Computed values

I-42d ZnSnSb2 (100) with a Fm-3m MgSe (100) overlayer was studied in r2SCAN+rVV10 with HSE06 band edges, where its valence band discontinuity ΔE_v (positive if higher in the film) equals -1.31 eV and its conduction band discontinuity ΔE_c (positive if higher in the film) equals 0.86 eV. Within r2SCAN+rVV10, Fm-3m Li2O(111) on P63/mmc CuAlO2(10-10) is found to have an ideal work of separation (W_sep) of 0.46 J/m², a shortest nearest-neighbour distance across the interface of 2.02 Å and a dipole potential step across the interface of -0.30 eV. Within r2SCAN with HSE06 band edges, a ZrNi2Ga contact on 4H-SiC (000-1) (remark: this method failed its lab check) is found to have an E_c − E_F at the interface of 1.16 eV and an E_F − E_v at the interface of 1.97 eV. a Cu2Sb contact on O-terminated diamond (110) was studied in r2SCAN with HSE06 band edges (remark: this method failed its lab check), where its E_c − E_F at the interface equals 4.06 eV and its E_F − E_v at the interface equals 1.24 eV. Within r2SCAN, a Mg2Er contact on 4H-SiC (000-1) is found to have an interfacial energy of 1.03 J/m². Within r2SCAN with HSE06 band edges, crystalline MoOs/a-HfO2 (remark: a learned potential made the glass; doubtful) is found to have an E_F − E_v at the interface of 3.715 eV. Within r2SCAN+rVV10, a P6/mmm TaB2 (10-11)/Pnma NdRhO3 (100) stack is found to have a shortest nearest-neighbour distance across the interface of 1.42 Å and a dipole potential step across the interface of 0.14 eV. 4H-SiC with an a-Al0.5Zr0.5O1.5N0.17 overlayer was studied in r2SCAN with hybrid band edges (remark: a learned potential made the glass), where its hole barrier height equals 1.819 eV. Fm-3m DyH2(110) on Fm-3m ScB12(110) was studied in r2SCAN+rVV10, where its ideal work of separation (W_sep) equals 3.39 J/m², its shortest nearest-neighbour distance across the interface equals 1.28 Å and its contact potential difference Φ(film) − Φ(substrate) equals -2.08 eV. a Pnma HfSi (110)/P2/c ScNbO4 (110) stack was studied in r2SCAN+rVV10 (remark: this method failed a lab check: work of separation), where its ideal work of separation (W_sep) equals 1.97 J/m². crystalline Au/a-HfO2, with 4.5 O/nm² at the interface was studied in r2SCAN with HSE06 band edges (remark: a learned potential made the glass; doubtful), where its E_F − E_v at the interface equals 1.245 eV. Within r2SCAN with HSE06 band edges, an Au2Pb contact on BeTe (110) (remark: this method failed its lab check) is found to have an E_c − E_F at the interface of 1.80 eV and an E_F − E_v at the interface of 0.61 eV. Within r2SCAN+rVV10, P6/mmm ThNi2(10-10) on Ibam SiS2(010) (remark: this method failed a lab check: work of separation) is found to have an ideal work of separation (W_sep) of 2.49 J/m². Within r2SCAN+rVV10, a P42/mnm SnO2 (110)/4H SiC (10-10) stack is found to have an ideal work of separation (W_sep) of 2.11 J/m², a shortest nearest-neighbour distance across the interface of 1.49 Å and a dipole potential step across the interface of 0.86 eV. Fm-3m HfO2 (110) with a Pca21 ZrO2 (110) overlayer was studied in r2SCAN+rVV10 with HSE06 band edges, where its valence band discontinuity ΔE_v (positive if higher in the film) equals -0.47 eV and its conduction band discontinuity ΔE_c (positive if higher in the film) equals -0.40 eV. Pm-3m VRh3 (100)/F-43m AlAs (100) was studied in r2SCAN+rVV10 with HSE06 band edges (remark: this method failed a lab check: a barrier's change between two metals on one substrate), where its E_c − E_F at the interface equals 1.46 eV and its E_F − E_v at the interface equals 0.51 eV.